Calculated properties

crystal; space group; theory; mean Bader basin volume (Li) [Å³]; mean Bader basin volume (Ba) [Å³]; mean Bader basin volume (Tl) [Å³]
LiBaTl4; Cmcm; DFT-r2SCAN; 3.9; 29.4; 35.0